First-principles data

When a Li interstitial defect in diamond (C) (defect charge +1, concentration 1e20 cm⁻³, carrier-phonon scattering not included) is calculated with PBEsol (partly with r2SCAN force constants) + T-matrix and Boltzmann transport (remark: the same calculation in r2SCAN missed its lab check on dopants that give free carriers; from a small supercell, whose images affect the defect strongly), the lattice thermal conductivity κL at 300 K with the defect modeled as a massless force-constant perturbation is 1510 W/(m K). We ran HSE06 (partly with r2SCAN force constants) + T-matrix and Boltzmann transport on Se on O's site in bixbyite In2O3 (space group Ia-3) (neutral) (remark: the same calculation in r2SCAN missed its lab check) and found that its kL (300 K, defect conc. 1e17 cm⁻³) is 12.8 W/(m K), its κ_lat(300 K) at a defect concentration of 1×10¹⁸ cm⁻³ is 12.7 W/(m K), its lattice thermal conductivity κl (300 K, 1e19 defects/cm³) is 12.4 W/(m K), its lattice thermal conductivity at 300 K for a defect concentration of 1 × 10²⁰ cm⁻³ is 10.3 W/(m K) and its lattice part of the thermal conductivity at 300 K with 1 × 10²¹ defects per cm³ is 6.22 W/(m K). When a substitutional Hf impurity at the Zn site in ZnInGaO4 (space group #160) (ordered structure, charge state +2, phonon-carrier scattering neglected, defect concentration 1×10²⁰ cm⁻³, directionally averaged) is calculated with r2SCAN + T-matrix and Boltzmann transport (remark: this method missed its lab check on dopants that give free carriers; the real, disordered material conducts heat much less well), the lattice thermal conductivity at 300 K with defect scattering from the mass difference only is 19.5 W/(m K). We ran PBEsol (partly with r2SCAN force constants) + T-matrix and Boltzmann transport on a F interstitial defect in 4H-SiC (4H phase, 1 × 10^20 cm^-3 of defects with charge -1, ignoring phonon scattering by free carriers) (remark: the same calculation in r2SCAN missed its lab check on dopants that give free carriers; the defect's scattering is probably a little low; from a small supercell, whose images affect the defect strongly) and found that its phonon thermal conductivity normal to the c-axis at 300 K is 305 W/(m K) and its c-axis lattice thermal conductivity κL at 300 K is 263 W/(m K). When a vacancy on Be's site in wurtzite BeO (space group P63mc) (charge -2, no free-carrier scattering, averaged over directions) is calculated with HSE06 (partly with r2SCAN force constants) + T-matrix and Boltzmann transport (remark: the same calculation in r2SCAN missed its lab check on dopants that give free carriers; the defect's scattering is probably a little low; a lower structure may have been missed; this charge state may not be the stable one), the kL (300 K, defect conc. 1e17 cm⁻³) is 382 W/(m K), the κ_lat(300 K) at a defect concentration of 1×10¹⁸ cm⁻³ is 377 W/(m K), the lattice thermal conductivity κl (300 K, 1e19 defects/cm³) is 338 W/(m K), the lattice thermal conductivity at 300 K for a defect concentration of 1 × 10²⁰ cm⁻³ is 192 W/(m K) and the lattice part of the thermal conductivity at 300 K with 1 × 10²¹ defects per cm³ is 68.9 W/(m K). We ran r2SCAN + T-matrix and Boltzmann transport on a substitutional Fe impurity at the Al site in zinc blende AlAs (space group #216) (defect charge -1, spin moment 4 μB, concentration 1·10²⁰ cm⁻³, neglecting scattering by free electrons and holes) (remark: this method missed its lab check on dopants that give free carriers; the defect's scattering is probably a little low; leaves out scattering by the defect's spin or reorientation) and found that its lattice thermal conductivity at 300 K with a boundary scattering length of 20 nm is 7.43 W/(m K), its lattice thermal conductivity at 300 K with a boundary scattering length of 100 nm is 16.4 W/(m K) and its lattice thermal conductivity at 300 K with a boundary scattering length of 1000 nm is 31.6 W/(m K). When As on Al's site in zinc-blende AlP (space group F-43m) (charge +2, no free-carrier scattering, 1e20 defects/cm³) is calculated with HSE06 (partly with r2SCAN force constants) + T-matrix and Boltzmann transport (remark: the same calculation in r2SCAN missed its lab check on dopants that give free carriers; the defect's scattering is probably a little low), the lattice thermal conductivity at 300 K with a boundary scattering length of 20 nm is 11.3 W/(m K), the lattice thermal conductivity at 300 K with a boundary scattering length of 100 nm is 23.7 W/(m K) and the lattice thermal conductivity at 300 K with a boundary scattering length of 1000 nm is 41.4 W/(m K). When a substitutional Zn impurity at the Zr site in monoclinic ZrO2 (space group #14) (1E20 defects/cm3, charge -2 each, free-carrier scattering off, lattice constants a < b < c) is calculated with HSE06 (partly with r2SCAN force constants) + T-matrix and Boltzmann transport (remark: the same calculation in r2SCAN missed its lab check on dopants that give free carriers; the defect's scattering is probably a little low; the host's anharmonic force constants fit less well than usual), the lattice contribution to the thermal conductivity parallel to a at 300 K is 8.54 W/(m K), the lattice contribution to the thermal conductivity along [010] at 300 K is 10.1 W/(m K) and the κph (⊥ ab, T = 300 K) is 7.67 W/(m K). We ran HSE06 (partly with r2SCAN force constants) + T-matrix and Boltzmann transport on a Mo interstitial defect in ZB GaAs (uncharged) (remark: the same calculation in r2SCAN missed its lab check; from a small supercell, whose images affect the defect strongly) and found that its kL (300 K, defect conc. 1e17 cm⁻³) is 46.1 W/(m K), its κ_lat(300 K) at a defect concentration of 1×10¹⁸ cm⁻³ is 45.4 W/(m K), its lattice thermal conductivity κl (300 K, 1e19 defects/cm³) is 40.1 W/(m K), its lattice thermal conductivity at 300 K for a defect concentration of 1 × 10²⁰ cm⁻³ is 23.7 W/(m K) and its lattice part of the thermal conductivity at 300 K with 1 × 10²¹ defects per cm³ is 9.64 W/(m K). We ran HSE06 (partly with r2SCAN force constants) + T-matrix and Boltzmann transport on Fe on Al's site in wurtzite AlN (space group P63mc) (charge -1, 4 unpaired electrons, no free-carrier scattering, 1e20 defects/cm³) (remark: the same calculation in r2SCAN missed its lab check on dopants that give free carriers; the defect's scattering is probably a little low; leaves out scattering by the defect's spin or reorientation) and found that its phonon thermal conductivity normal to the c-axis at 300 K is 141 W/(m K) and its c-axis lattice thermal conductivity κL at 300 K is 142 W/(m K). We ran r2SCAN + T-matrix and Boltzmann transport on a substitutional Sb impurity at the In site in zinc blende InAs (space group #216) (charge state +2, free-carrier scattering neglected) (remark: this method missed its lab check on dopants that give free carriers; the defect's scattering is probably a little low; the host's gap nearly or wholly closes in this functional) and found that its kL (300 K, defect conc. 1e17 cm⁻³) is 24.2 W/(m K), its κ_lat(300 K) at a defect concentration of 1×10¹⁸ cm⁻³ is 24.1 W/(m K), its lattice thermal conductivity κl (300 K, 1e19 defects/cm³) is 23.4 W/(m K), its lattice thermal conductivity at 300 K for a defect concentration of 1 × 10²⁰ cm⁻³ is 19.3 W/(m K) and its lattice part of the thermal conductivity at 300 K with 1 × 10²¹ defects per cm³ is 11.6 W/(m K). When oxygen vacancies in wurtzite ZnO (neutral, defect concentration 1 × 10²⁰ cm⁻³) is calculated with HSE06 (partly with r2SCAN force constants) + T-matrix and Boltzmann transport (remark: the same calculation in r2SCAN missed its lab check; a lower structure may have been missed; this charge state may not be the stable one), the phonon thermal conductivity normal to the c-axis at 300 K is 36.5 W/(m K) and the c-axis lattice thermal conductivity κL at 300 K is 37.3 W/(m K). When a substitutional W impurity at the Si site in zinc blende Ge0.5Si0.5 (ordered supercell, q = 0, 2 unpaired spins, defect density 1e20 cm⁻³) is calculated with PBEsol (partly with r2SCAN force constants) + T-matrix and Boltzmann transport (remark: the same calculation in r2SCAN missed its lab check; leaves out scattering by the defect's spin or reorientation; from a small supercell, whose images affect the defect strongly; the real, disordered material conducts heat much less well), the lattice thermal conductivity at 300 K with a boundary scattering length of 20 nm is 6.72 W/(m K), the lattice thermal conductivity at 300 K with a boundary scattering length of 100 nm is 12.3 W/(m K) and the lattice thermal conductivity at 300 K with a boundary scattering length of 1000 nm is 19.1 W/(m K). When Y on Hf's site in monoclinic HfO2 (space group P21/c) (charge -1, no free-carrier scattering, 1e20 defects/cm³, averaged over directions) is calculated with r2SCAN + T-matrix and Boltzmann transport (remark: this method missed its lab check on dopants that give free carriers; the host's anharmonic force constants fit less well than usual), the lattice thermal conductivity at 300 K with defect scattering from the mass difference only is 12.6 W/(m K). We ran HSE06 (partly with r2SCAN force constants) + T-matrix and Boltzmann transport on N on O's site in alpha-Al2O3 (space group R-3c) (charge -1, no free-carrier scattering, 1e20 defects/cm³, averaged over directions) (remark: the same calculation in r2SCAN missed its lab check on dopants that give free carriers; the defect's scattering is probably a little low) and found that its lattice thermal conductivity at 300 K with a boundary scattering length of 20 nm is 12.3 W/(m K), its lattice thermal conductivity at 300 K with a boundary scattering length of 100 nm is 20.7 W/(m K) and its lattice thermal conductivity at 300 K with a boundary scattering length of 1000 nm is 30.6 W/(m K). We ran PBEsol (partly with r2SCAN force constants) + T-matrix and Boltzmann transport on a vacancy on O's site in MgO (space group Fm-3m) (charge +2, no free-carrier scattering, 1e20 defects/cm³) (remark: the same calculation in r2SCAN missed its lab check on dopants that give free carriers; the defect's scattering is probably a little low; a lower structure may have been missed; this charge state may not be the stable one) and found that its lattice thermal conductivity at 300 K with a boundary scattering length of 20 nm is 16.5 W/(m K), its lattice thermal conductivity at 300 K with a boundary scattering length of 100 nm is 25.6 W/(m K) and its lattice thermal conductivity at 300 K with a boundary scattering length of 1000 nm is 34.1 W/(m K). We ran PBEsol (partly with r2SCAN force constants) + T-matrix and Boltzmann transport on a substitutional In impurity at the Ga site in corundum-type Ga2O3 (neutral, defect concentration 1 × 10²⁰ cm⁻³) (remark: the same calculation in r2SCAN missed its lab check) and found that its phonon thermal conductivity normal to the c-axis at 300 K is 14.4 W/(m K) and its c-axis lattice thermal conductivity κL at 300 K is 14.7 W/(m K). When zinc blende GaSb is calculated with r2SCAN + Boltzmann transport (3- and 4-phonon and isotope scattering) (remark: only informally compared with measurements), the lattice thermal conductivity at 300 K with a boundary scattering length of 20 nm is 4.59 W/(m K), the lattice thermal conductivity at 300 K with a boundary scattering length of 100 nm is 11.0 W/(m K) and the lattice thermal conductivity at 300 K with a boundary scattering length of 1000 nm is 23.5 W/(m K). We ran PBEsol (partly with r2SCAN force constants) + T-matrix and Boltzmann transport on a substitutional Cl impurity at the N site in BN (space group #216) (defect charge +2, concentration 1e20 cm⁻³, carrier-phonon scattering not included) (remark: the same calculation in r2SCAN missed its lab check on dopants that give free carriers; from a small supercell, whose images affect the defect strongly) and found that its lattice thermal conductivity at 300 K with defect scattering from the mass difference only is 515 W/(m K). We ran PBEsol (partly with r2SCAN force constants) + T-matrix and Boltzmann transport on Co on B's site in zinc-blende BP (space group F-43m) (charge +1, 1 unpaired electron, no free-carrier scattering) (remark: the same calculation in r2SCAN missed its lab check on dopants that give free carriers; leaves out scattering by the defect's spin or reorientation; rough, as its spin state depends on the k-points) and found that its kL (300 K, defect conc. 1e17 cm⁻³) is 484 W/(m K), its κ_lat(300 K) at a defect concentration of 1×10¹⁸ cm⁻³ is 427 W/(m K), its lattice thermal conductivity κl (300 K, 1e19 defects/cm³) is 266 W/(m K) and its lattice thermal conductivity at 300 K for a defect concentration of 1 × 10²⁰ cm⁻³ is 99.1 W/(m K). We ran r2SCAN + T-matrix and Boltzmann transport on substitutional Re in c-Si (charge state -1, free-carrier scattering neglected) (remark: this method missed its lab check on dopants that give free carriers; rough, as it's largely extrapolated to long waves) and found that its lattice part of the thermal conductivity at 300 K with 1 × 10²¹ defects per cm³ is 16.8 W/(m K). When a substitutional N impurity at the O site in tetragonal GeO2 (q = -1, without phonon-carrier scattering, orientational average) is calculated with r2SCAN + T-matrix and Boltzmann transport (remark: this method missed its lab check on dopants that give free carriers; the defect's scattering is probably a little low), the kL (300 K, defect conc. 1e17 cm⁻³) is 53.5 W/(m K), the κ_lat(300 K) at a defect concentration of 1×10¹⁸ cm⁻³ is 53.5 W/(m K), the lattice thermal conductivity κl (300 K, 1e19 defects/cm³) is 53.3 W/(m K), the lattice thermal conductivity at 300 K for a defect concentration of 1 × 10²⁰ cm⁻³ is 51.3 W/(m K) and the lattice part of the thermal conductivity at 300 K with 1 × 10²¹ defects per cm³ is 40.5 W/(m K). We ran PBEsol (partly with r2SCAN force constants) + T-matrix and Boltzmann transport on substitutional C in diamond-cubic Ge (space group #227) (uncharged) (remark: the same calculation in r2SCAN missed its lab check; the host's gap nearly or wholly closes in this functional; sensitive to a small gap between the defect's levels) and found that its kL (300 K, defect conc. 1e17 cm⁻³) is 49.9 W/(m K), its κ_lat(300 K) at a defect concentration of 1×10¹⁸ cm⁻³ is 49.7 W/(m K), its lattice thermal conductivity κl (300 K, 1e19 defects/cm³) is 48.4 W/(m K), its lattice thermal conductivity at 300 K for a defect concentration of 1 × 10²⁰ cm⁻³ is 40.3 W/(m K) and its lattice part of the thermal conductivity at 300 K with 1 × 10²¹ defects per cm³ is 23.7 W/(m K). We ran r2SCAN + T-matrix and Boltzmann transport on a substitutional Pt impurity at the Si site in β-Si3N4 (space group #176) (off-centre Pt configuration, q = -4, n_def = 1 × 10^20 cm^-3, phonon–electron scattering omitted) (remark: this method missed its lab check on dopants that give free carriers; the defect's scattering is probably a little low; this method makes the pure crystal's conductivity far too high) and found that its phonon thermal conductivity normal to the c-axis at 300 K is 34.4 W/(m K) and its c-axis lattice thermal conductivity κL at 300 K is 61.1 W/(m K).